Simulation summary

* isolated slab with 6 metal-atom layers built from bulk ferroelectric Pca21 HfO₂ in the (100) orientation, uncapped slab with 2×1 periodicity, polar axis ∥ c: r2SCAN+rVV10 (remark: not checked against measurements) mean bond length of O bound to 2 cations (at the surface) 2.01 Å, mean Bader charge of O bound to 2 cations (at the surface) -1.27 e, mean bond length of O bound to 3 cations (at the surface) 2.07 Å, mean Bader charge of O bound to 3 cations (at the surface) -1.30 e, mean bond length of O bound to 4 cations (at the surface) 2.22 Å, mean Bader charge of O bound to 4 cations (at the surface) -1.34 e
* a free-standing (110) film of 3 cation layers cut from non-polar orthorhombic (Pbcn) Hf0.5Zr0.5O2, indexed on a 5.0 × 5.7 × 5.2 Å cell, Hf and Zr in alternate planes, bare: r2SCAN+rVV10 (remark: not checked against measurements) mean bond length of O bound to 2 cations (at the surface) 1.99 Å, mean Bader charge of O bound to 2 cations (at the surface) -1.25 e, mean bond length of O bound to 3 cations (at the surface) 2.09 Å, mean Bader charge of O bound to 3 cations (at the surface) -1.34 e